At the r2SCAN level, V_O + 2 H near the a-SiO2/a-InGaZnO4 interface (within non-crystalline InGaZnO4, 2.2 Å from interface no. 1) (remark: one site in one model; one charge is only metastable; the glass itself may hold the carrier; the passivant doesn't stay bonded at the defect; includes a wider rearrangement of the stack; an unsure charge correction; the same calculation in HSE06 missed its lab check) shows an E(+4/+2) − E_V, with E_V of amorphous InGaZnO4 of 1.97 eV.
According to r2SCAN, N_O with added F near the a-Al2O3/a-InGaZnO4 interface (within non-crystalline InGaZnO4, 6.5 Å from interface no. 1) (remark: one site in one model; the glass itself may hold the carrier; includes a wider rearrangement of the stack; the same calculation in HSE06 missed its lab check) has an E(0/-2) − E_V, with E_V of amorphous InGaZnO4 of 1.41 eV.